Computed values

compound	symmetry	system	method	remark	result
hexagonal Co₂Al₅	P6₃/mmc	Si in dilute solid solution	r2SCAN	it replaces Al	heat of solution at saturation 0.03 eV; change of volume -4.1 Å³ per solute atom
FeNi3	I4/mmm	dilute Mn solute	r2SCAN	it replaces Fe	heat of solution at saturation 0.77 eV; change of volume 1.4 Å³ per solute atom; solute moment 3.5 μB
AlB2-type TaB₂	P6/mmm	dilute C dopant on a B site (C_B)	r2SCAN	-	heat of solution at saturation 2.70 eV; change of volume -0.8 Å³ per solute atom; strongest binding with a neighbouring vacancy 0.86 eV
inverse perovskite Sc₃InN	-	Zn in dilute solid solution	r2SCAN	it replaces In	heat of solution at saturation -0.13 eV; change of volume -4.3 Å³ per solute atom
hexagonal Sb₂Te	P3̄m1	As in dilute solid solution	r2SCAN+rVV10	it replaces Te	heat of solution at saturation -0.06 eV; change of volume -12.1 Å³ per solute atom
Ti3InN	Pm-3m	dilute Te solute	r2SCAN	it replaces In	heat of solution at saturation 2.15 eV; change of volume 0.0 Å³ per solute atom
tetragonal Cu₃Ag	P4/mmm	La in dilute solid solution	r2SCAN	it replaces Ag	heat of solution at saturation 2.07 eV; change of volume 17.9 Å³ per solute atom
cubic TiAl₃	-	Mn in dilute solid solution	r2SCAN	it replaces Al	heat of solution at saturation -0.26 eV; change of volume -2.7 Å³ per solute atom; solute moment 3.0 μB
orthorhombic TaRhGe	Pnma	Ba in dilute solid solution	r2SCAN	it replaces Ta	heat of solution at saturation 5.05 eV; change of volume 17.8 Å³ per solute atom
epsilon-CoSi	-	Nb in dilute solid solution	r2SCAN	it replaces Si	heat of solution at saturation 1.88 eV; change of volume 8.5 Å³ per solute atom
fluorite-type CoSi2	Fm-3m	dilute Bi solute	r2SCAN	it replaces Si	heat of solution at saturation 3.19 eV; change of volume 14.6 Å³ per solute atom
monoclinic NiPdSi₂	P2₁/m	P in dilute solid solution	r2SCAN	it replaces Si	heat of solution at saturation 0.47 eV; change of volume 0.4 Å³ per solute atom
beta-Mn₃Al₉Si	-	As in dilute solid solution	r2SCAN	it replaces Al	heat of solution at saturation 1.76 eV; change of volume 0.0 Å³ per solute atom
orthorhombic Pd₃B	Pnma	Fe in dilute solid solution	r2SCAN	it replaces Pd	heat of solution at saturation 0.51 eV; change of volume -2.2 Å³ per solute atom; solute moment 3.1 μB
alpha-ZrSi	-	Sn in dilute solid solution	r2SCAN	it replaces Si	heat of solution at saturation 0.91 eV; change of volume 10.7 Å³ per solute atom
ThSi2-type YSi₂	I4₁/amd	As in dilute solid solution	r2SCAN	it replaces Si	heat of solution at saturation 1.77 eV; change of volume 6.3 Å³ per solute atom; strongest binding with a neighbouring vacancy 0.67 eV
tetragonal DyRu₂Si₂	I4/mmm	Y in dilute solid solution	r2SCAN	it replaces Dy	heat of solution at saturation 0.00 eV; change of volume 0.3 Å³ per solute atom
WC-type NbN	-	dilute B dopant on a N site (B_N)	r2SCAN	-	heat of solution at saturation 2.19 eV; change of volume 2.7 Å³ per solute atom
NiAs-type ScTe	P6₃/mmc	Sn in dilute solid solution	r2SCAN+rVV10	it replaces Te	heat of solution at saturation 0.11 eV; change of volume 2.3 Å³ per solute atom
hexagonal Co₃Ru	P6̄m2	Al in dilute solid solution	r2SCAN	it replaces Ru	heat of solution at saturation 0.12 eV; change of volume -0.3 Å³ per solute atom
tetragonal NbP	I4₁md	Ni in dilute solid solution	r2SCAN	it replaces Nb	heat of solution at saturation 2.40 eV; change of volume -3.5 Å³ per solute atom
hexagonal NiPtZn₃Sn₂	P6₃/mmc	Si in dilute solid solution	r2SCAN	it replaces Zn	heat of solution at saturation 0.60 eV; change of volume -0.3 Å³ per solute atom
epsilon-Ag3Sn	Pmmn	dilute Ga solute	r2SCAN	it replaces Sn	heat of solution at saturation 0.12 eV; change of volume -7.3 Å³ per solute atom
orthorhombic LaNi₂Al₃	Cmcm	Si in dilute solid solution	r2SCAN	it replaces Al	heat of solution at saturation 0.21 eV; change of volume -4.0 Å³ per solute atom